First-principles data

Within HSE06 hybrid DFT, Ca2Pd4Ga3Sn (No. 115) is found to have a DOS near E_F (about ±0.4 eV) of 0.387 states/eV per atom.